Task: estimate the r2SCAN meta-GGA result for Pd5Se2 (space group C2/c).
Answer: ρ_ph(300 K) along the best-conducting direction (r2SCAN) 92.53 uOhm cm

Q: What does r2SCAN meta-GGA give for Nb₂Se (space group C2/m, monoclinic)?
A: The ρ_ph(300 K) along the best-conducting direction (r2SCAN) is 89.27 uOhm cm.

Task: estimate the r2SCAN meta-GGA result for Nd₃CuGa₃ (space group C2/m, monoclinic).
Answer: ρ_ph(300 K) along the best-conducting direction (r2SCAN) 108.60 uOhm cm

Task: estimate the r2SCAN meta-GGA result for ZrTa₂N (space group P4/nmm, tetragonal).
Answer: ρ_ph(300 K) along the best-conducting direction (r2SCAN) 29.70 uOhm cm

Q: What does r2SCAN meta-GGA give for Er₃InN (space group Pm3̄m, cubic)?
A: The ρ_ph(300 K) along the best-conducting direction (r2SCAN) is 23.73 uOhm cm, the resistivity anisotropy ρ_max/ρ_min (r2SCAN) is 1.00, the phonon contribution to the resistivity at 77 K (Ziman formula, r2SCAN meta-GGA) is 3.83 uOhm cm, the temperature coefficient of resistivity (TCR) due to electron-phonon scattering at 300 K, calculated with r2SCAN is 0.378 % per K, the Drude mean free time of electrons at 300 K from the r2SCAN functional is 18.6 fs and the Drude plasma frequency calculated with r2SCAN is 3.33 eV.

Task: estimate the r2SCAN meta-GGA result for CaAu₂Si₂ (space group I4/mmm, tetragonal).
Answer: ρ_ph(300 K) along the best-conducting direction (r2SCAN) 10.15 uOhm cm

Task: estimate the r2SCAN meta-GGA result for MgAg₃Sn (space group Cmcm, orthorhombic).
Answer: ρ_ph(300 K) along the best-conducting direction (r2SCAN) 11.77 uOhm cm, resistivity anisotropy ρ_max/ρ_min (r2SCAN) 1.10, phonon contribution to the resistivity at 77 K (Ziman formula, r2SCAN meta-GGA) 2.63 uOhm cm, temperature coefficient of resistivity (TCR) due to electron-phonon scattering at 300 K, calculated with r2SCAN 0.344 % per K, Drude mean free time of electrons at 300 K from the r2SCAN functional 11.0 fs and Drude plasma frequency calculated with r2SCAN 6.03 eV

Q: What does r2SCAN meta-GGA give for MgHf₃N₄ (space group Pm3̄m, cubic)?
A: The ρ_ph(300 K) along the best-conducting direction (r2SCAN) is 16.17 uOhm cm, the resistivity anisotropy ρ_max/ρ_min (r2SCAN) is 1.00, the phonon contribution to the resistivity at 77 K (Ziman formula, r2SCAN meta-GGA) is 1.96 uOhm cm, the temperature coefficient of resistivity (TCR) due to electron-phonon scattering at 300 K, calculated with r2SCAN is 0.425 % per K, the Drude mean free time of electrons at 300 K from the r2SCAN functional is 6.7 fs and the Drude plasma frequency calculated with r2SCAN is 6.70 eV.

Q: What does r2SCAN meta-GGA give for Er₃CSe₂ (space group Immm, orthorhombic)?
A: The ρ_ph(300 K) along the best-conducting direction (r2SCAN) is 55.54 uOhm cm.

Task: estimate the r2SCAN meta-GGA result for Y₈ThN₆ (space group R3̄, rhombohedral).
Answer: ρ_ph(300 K) along the best-conducting direction (r2SCAN) 23.45 uOhm cm

Task: estimate the r2SCAN meta-GGA result for YThN₂ (space group P4/mmm, tetragonal).
Answer: ρ_ph(300 K) along the best-conducting direction (r2SCAN) 12.91 uOhm cm

Task: estimate the r2SCAN meta-GGA result for CuAgZn₂ (space group Fm3̄m, cubic).
Answer: ρ_ph(300 K) along the best-conducting direction (r2SCAN) 7.97 uOhm cm, resistivity anisotropy ρ_max/ρ_min (r2SCAN) 1.00, phonon contribution to the resistivity at 77 K (Ziman formula, r2SCAN meta-GGA) 1.79 uOhm cm, temperature coefficient of resistivity (TCR) due to electron-phonon scattering at 300 K, calculated with r2SCAN 0.341 % per K, Drude scattering time τ at 300 K 6.45 fs and Drude plasma frequency calculated with r2SCAN 9.76 eV

Task: estimate the r2SCAN meta-GGA result for NbGeSb (space group P4/nmm).
Answer: ρ_ph(300 K) along the best-conducting direction (r2SCAN) 32.77 uOhm cm, resistivity anisotropy ρ_max/ρ_min (r2SCAN) 1.63, phonon contribution to the resistivity at 77 K (Ziman formula, r2SCAN meta-GGA) 5.01 uOhm cm, temperature coefficient of resistivity (TCR) due to electron-phonon scattering at 300 K, calculated with r2SCAN 0.372 % per K, Drude mean free time of electrons at 300 K from the r2SCAN functional 27.5 fs and Drude plasma frequency calculated with r2SCAN 2.18 eV

Task: estimate the r2SCAN meta-GGA result for KCuSn₂ (space group Cmcm, orthorhombic).
Answer: ρ_ph(300 K) along the best-conducting direction (r2SCAN) 22.69 uOhm cm

Q: What does r2SCAN meta-GGA give for D024 HfPd₃?
A: The ρ_ph(300 K) along the best-conducting direction (r2SCAN) is 10.20 uOhm cm.